| Compound | Symmetry | System | Functional | Remark | Isotropic hyperfine parameter a for ²⁷Al [MHz] | Axial part b of the aluminum-27 hyperfine interaction (A∥ = A_iso + 2b) [MHz] |
|---|---|---|---|---|---|---|
| wurtzite AlN | P63mc | Hf on Al's site next to Y on Al's site, charge -1, spin 1, about Cs symmetry, nucleus: Al with 4 N at 1.82 to 1.90 Å, 5.47 Å from the atom with the most spin, mean of 2 alike | hybrid DFT (HSE06) | the isotropic part lacks core polarization | 14.1 | 0.69 |
| sapphire (aluminum oxide) | - | nickel-on-aluminum substitution (NiAl), charge -1, spin 1, about C3 symmetry, nucleus: Al with 6 O at 1.81 to 1.99 Å, 3.21 Å from the atom with the most spin, mean of 3 alike | hybrid DFT (HSE06) | the isotropic part lacks core polarization | -0.74 | 0.53 |